First-principles data

We ran r2SCAN with spin–orbit coupling on CB electrons in trigonal neodymium oxycyanamide [P-3m1] and found that its thermopower S with 1e+18 carriers/cm³ at 300 K is -618 μV/K, its thermopower S with 1e+19 carriers/cm³ at 300 K is -421 μV/K, its thermopower S with 1e+20 carriers/cm³ at 300 K is -230 μV/K and its thermopower S with 1e+21 carriers/cm³ at 300 K is -73 μV/K.

We ran r2SCAN meta-GGA on orthorhombic CdBeSe2 (cadmium beryllium selenide) [Pmn21] and found that its largest component of the Pockels tensor is 2.25 pm/V, its maximum n³r is 35.8 pm/V and its maximum electro-optic figure of merit n³r/ε (ε along the field) is 3.84 pm/V.

We ran r2SCAN meta-GGA on BeGeN2 [Pna21] and found that its largest longitudinal piezoelectric stress constant is 0.28 C m⁻², its max. longitudinal piezo coefficient d is 0.7 pC/N, its max. piezo charge constant d (shear mode) is 1.0 pC/N, its hydrostatic charge coefficient dh (absolute value) is 0.1 pC/N, its effective g33 along the optimum direction is 8.2 mV m/N and its maximum piezoelectric coupling k² for the thickness mode is 0.2 %.

When triclinic silver(I) disulfate [P-1] is calculated with r2SCAN meta-GGA, the centroid of the Ag-projected phonon DOS is 71 cm^-1, the centroid of the S-projected phonon DOS is 652 cm^-1 and the centroid of the O-projected phonon DOS is 495 cm^-1.

We ran r2SCAN with spin–orbit coupling on monoclinic Ag2HgSe2SnTe2 [C2] (remark: The undoped crystal's own electrons and holes change the coefficient by 10 μV/K or more up to 10¹⁹ per cm³ at 300 K, up to 10¹⁹ at 600 K and up to 10²⁰ at 900 K, and the second set's often at heavier doping and lower temperature too. Those values, of which some even have their sign reversed, hang on the gap, and on giving electrons and holes the same relaxation time. r2SCAN usually makes a gap too narrow. HSE06 gives these bands a gap of 0.32 eV) and found that its intrinsic Seebeck coefficient along the direction of highest electrical conductivity at 300 K is -106 μV/K, its intrinsic Seebeck coefficient along the direction of highest electrical conductivity at 600 K is -80 μV/K, its intrinsic Seebeck coefficient along the direction of highest electrical conductivity at 900 K is -84 μV/K, its undoped Seebeck coefficient along the second-best conducting direction at 300 K is -72 μV/K, its undoped Seebeck coefficient along the second-best conducting direction at 600 K is -65 μV/K and its undoped Seebeck coefficient along the second-best conducting direction at 900 K is -67 μV/K.

When monoclinic sodium aluminum molybdate [C2/c] is calculated with r2SCAN meta-GGA, the phonon contribution to the Helmholtz free energy (T = 50 K) is 74 meV atom⁻¹, the phonon contribution to the Helmholtz free energy (T = 100 K) is 73 meV atom⁻¹, the phonon contribution to the Helmholtz free energy (T = 200 K) is 62 meV atom⁻¹, the phonon contribution to the Helmholtz free energy (T = 298 K) is 45 meV atom⁻¹, the phonon contribution to the Helmholtz free energy (T = 600 K) is -42 meV atom⁻¹ and the phonon contribution to the Helmholtz free energy (T = 1000 K) is -212 meV atom⁻¹.

When hexagonal BCa3O3P [P63/mmc] (at 300 K) is calculated with r2SCAN meta-GGA, the frequency below which phonons contribute 50% of κL is 81 cm^-1 and the frequency below which phonons contribute 90% of κL is 219 cm^-1.

When tetragonal Ga2GeS [I-42d] is calculated with r2SCAN meta-GGA (remark: signs depend on the cell's orientation), the ionic Pockels tensor component r63^ion is 0.31 pm/V and the ionic Pockels tensor component r41^ion is -0.02 pm/V.